First-principles data

## MgZnGe2O6 in R3
HSE06 hybrid DFT results
calculated band gap Eg: 4.54 eV

## HfTiO4 in I-4m2, (100) surface, 5.8 Å film
PW91 results
remark: doubtful: it includes the strain energy of another functional's geometry
surface energy per unit area: 0.76 J/m2

## hexagonal-diamond Ge in P63/mmc, no. 194, (0001) surface, 13.2 Å film, hydrogen-capped
DFT (PBEsol) results
VBM depth below vacuum: 4.22 eV

## fluorite F2Sr in Fm-3m, no. 225, neutral V_Sr center, 24-atom cell
DFT-LDA results
net μ_spin per cell: 2 μ_B
largest atomic spin magnetic moment: 0.173 μ_B

## Bi2Cl2IP in Pmn21, no. 31, free-standing 2D crystal, 1 layer
DFT-LDA results
cleaving energy: 0.26 J/m2

## NSeTa in P21/c, no. 14, (010) surface, 11.5 Å film
DFT-LDA results
mean nearest-neighbour distance: 2.179 Å
height difference between the highest and lowest nuclei in the film: 11.45 Å
min. internuclear distance: 1.862 Å

## CdLi3 in Fm-3m, no. 225, (110) surface, 4.7 Å film
PBE+D3 results
work function Φ: 2.83 eV

## N2VZr in R-3m, no. 166, (10-10) surface, 4.5 Å film
r2SCAN meta-GGA results
density of electronic states g(E) within roughly 0.2 eV on either side of the Fermi level: 0.534 states/eV per atom

## Al2As2BGaSb2 in Cm, no. 8, (010) surface, 6.0 Å film
PET-MAD-S 1.6+D3(BJ) (machine-learned potential) results
surface energy per unit area: 0.84 J/m2

## InS, sheet
DFT (PBE) results
VBM depth below vacuum: 6.40 eV

## Pt3SSe5 in Cm, no. 8, free-standing 2D crystal, 1 layer
rev-vdW-DF2 results
remark: doubtful
VBM depth below vacuum: 5.97 eV

## CoPd in R-3m, no. 166, (10-10) surface, 4.6 Å film
DFT (PBE) results
mean nearest-neighbour distance: 2.455 Å
height difference between the highest and lowest nuclei in the film: 3.523 Å
min. internuclear distance: 2.360 Å

## Si3GeSn2 in I-4m2
DFT (PBEsol) results
C33: 109.5 GPa
C44: 52.19 GPa
Voigt-Reuss-Hill Poisson ratio ν_VRH: 0.239
Vickers hardness (empirical model): 6.423 GPa
polycrystalline longitudinal elastic wave velocity vl: 5.331 km/s
transverse acoustic velocity vT in polycrystalline form: 3.123 km/s

## Al2GaN3 in Cmc21, no. 36
DFT (PBEsol) results
cell volume per atom: 10.8 A^3/atom

## 2H-SZn, P_S center, 25% P
DFT (PBE) results
lattice parameter a: 3.798 Å
unit-cell edge length c: 6.464 Å
mean dopant-site bond length (CN = 4): 2.393 Å
volume change per atom: -0.090 %

## hexagonal MoTe2
DFT-LDA results
calculated largest gap near EF: 0.685 eV
calculated highest occupied to lowest unoccupied eigenvalue gap: 0.685 eV
expt.: band gap = 1.0 eV (2H)

## Ge7Sn in P3m1, no. 156, neutral V_Ge center (site 3 of 7), 32-atom cell
HSE03 results
net μ_spin per cell: 0.013 μ_B
largest atomic spin magnetic moment: 0.002 μ_B

## Be2CdTe6Zn3 in P1, no. 1
DFT (PBEsol) results
cell volume per atom: 26.7 A^3/atom

## O2Si in P6322, no. 182, Bi_Si center, 1 in 12
DFT (PBE) results
net μ_spin per cell: 1 μ_B
largest atomic spin magnetic moment: 0.156 μ_B

## MoSeTe in P63mc, sheet, 1 layer
r2SCAN+rVV10 results
harmonic mean of the directional hole effective masses: 0.757 mₑ

## GaSSeTl, free-standing 2D crystal
DFT (PBEsol) results
calculated largest gap near EF: 0.423 eV
calculated highest occupied to lowest unoccupied eigenvalue gap: 0.423 eV

## AsMn4Sb3 in P-6m2, no. 187
DFT (PBE) results
remark: doubtful: the cell and its end members may not have kept one structure
E_mix (ref. MnSb and MnAs, both P63/mmc): 30.10 meV atom⁻¹

## cotunnite-type CaF2, (010) surface, 7.1 Å film
DFT (PBEsol) results
calculated band gap Eg: 6.65 eV
expt.: bulk CaF2 (fluorite, Fm-3m): band gap = 12.0 eV

## AgHfRbTe3 in P21/m, no. 11, (010) surface, 12.5 Å film
PW91 results
remark: doubtful: it includes the strain energy of another functional's geometry
surface energy per unit area: 0.23 J/m2

## Nb4Se7Te in P3m1, no. 156, neutral V_Se center (site 5 of 7), 36-atom cell, from the pure elements
DFT (PBE) results
remark: doubtful: it includes the strain energy of another functional's geometry
E_form: 2.26 eV

## Al4P3As in Cm, (010) surface, 3.9 Å film
rev-vdW-DF2 results
calculated band gap Eg: 2.14 eV

## Br4Cs2GeI2Pb in I4/mmm, no. 139
DFT (PBEsol) results
formation enthalpy: -1.25 eV per atom

## ZrTa4C5 in Immm
DFT (PBE) results
cell volume per atom: 11.5 A^3/atom

## AlAsGaSb in R3m, no. 160, (11-20) surface, 4.2 Å film
PET-OMat-S (machine-learned potential) results
surface energy per unit area: 0.44 J/m2

## O5Ta2 in Pmmn, no. 59
DFT (PBEsol) results
lattice parameter a: 3.838 Å
lattice parameter b: 12.99 Å
unit-cell edge length c: 3.869 Å

## GeSb2Se2Te2 in R3m, no. 160, free-standing 2D crystal, 1 layer
rev-vdW-DF2 results
remark: doubtful
VBM depth below vacuum: 5.11 eV

## AuCuSn2, (10-10) film, about 7 Å thick
DFT (PBEsol) results
density of electronic states g(E) within roughly 0.2 eV on either side of the Fermi level: 0.526 states/eV per atom